According to r²SCAN, the (101) surface of GeSi2O6 in C2/c has a surface energy γ of 1.07 J m-2.

At the r²SCAN+rVV10 level, the (130) surface of Al2Te2S in Cc shows a surface energy γ of 0.56 J m-2.

According to r²SCAN, the (0001) face of hexagonal CsHf2TaS6 (cesium hafnium tantalum sulfide) in P63/mcm, No. 193 has a surface energy γ of 0.19 J m-2.

According to r²SCAN, the (101) face of tetragonal Co4PtB3 (cobalt platinum boride) in I4/mcm, No. 140 (remark: perhaps lowered by a distortion) has a surface energy γ of 1.84 J m-2.

At the r²SCAN level, the (001) face of tetragonal BaTi2Tc3 intermetallic in P4/nmm, No. 129 shows a surface energy γ of 0.18 J m-2.

At the r²SCAN level, the (62-1) face of monoclinic Mo9Zn7Al20 intermetallic in C2/m, No. 12 shows a surface energy γ of 1.79 J m-2.

According to r²SCAN, the (010) face of orthorhombic Co13Ni3 intermetallic in Amm2, No. 38 has a surface energy γ of 2.27 J m-2.

At the r²SCAN level, the (001) face of orthorhombic Y3Ni2RhSb3 (yttrium nickel rhodium antimonide) in Imm2, No. 44 (ISPIN = 1) shows a surface energy γ of 1.18 J m-2.

At the r²SCAN level, monoclinic Ag3GdIr3LiO32S8(11-1) in C2, No. 5 (remark: may be polar) shows a surface energy γ of 0.50 J m-2.

At the r²SCAN level, the (111) surface of Hf3W3N in Fd-3m shows a surface energy γ of 2.41 J m-2.

According to r²SCAN+rVV10, rhombohedral Mg3SiTe(0001) in R-3m, No. 166 has a surface energy γ of 0.11 J m-2.

At the r²SCAN level, the (100) surface of Hf2ZrO6 in Pca21 shows a surface energy γ of 1.65 J m-2.

According to r²SCAN, the (21-31) surface of Re3CoSi4 in R3 (no spin) has a surface energy γ of 2.44 J m-2.

At the r²SCAN level, orthorhombic Mg12S11Te(120) in Pmmm, No. 47 shows a surface energy γ of 0.52 J m-2.

According to r²SCAN+rVV10, the (102) face of orthorhombic PbLu2Se4 (lead lutetium selenide) in Pnma, No. 62 has a surface energy γ of 0.77 J m-2.

According to r²SCAN, the (01-12) face of rhombohedral Zn16PdHf15O48 (zinc palladium hafnium oxide) in R3, No. 146 (remark: may be polar) has a surface energy γ of 1.46 J m-2.

At the r²SCAN+rVV10 level, the (211) surface of HfTi3O8 in P2/c shows a surface energy γ of 1.31 J m-2.

According to r²SCAN, the (110) face of monoclinic Ba2Pt3O8 (barium platinum oxide) in C2/m, No. 12 has a surface energy γ of 0.88 J m-2.

At the r²SCAN+rVV10 level, the (110) face of orthorhombic CaHg2Cd3F12 (calcium mercury cadmium fluoride) in Pmm2, No. 25 shows a surface energy γ of 0.57 J m-2.

At the r²SCAN+U+rVV10 level, triclinic B2Cu3O6(101) in P-1, No. 2 (remark: may be polar) shows a surface energy γ of 0.92 J m-2.

According to r²SCAN, the (0001) face of trigonal Ta4Pt4C3 (tantalum platinum carbide) in P-3m1, No. 164 has a surface energy γ of 1.14 J m-2.

At the r²SCAN level, orthorhombic B3Co2NiTaW2(011) in Pnma, No. 62 (ISPIN = 1) shows a surface energy γ of 3.59 J m-2.

According to r²SCAN, the (20-23) surface of InHf3N2 in P63/mmc has a surface energy γ of 1.78 J m-2.

At the r²SCAN+D4 level, the (11-23) surface of Al2SiS2 in P-3m1 shows a surface energy γ of 0.99 J m-2.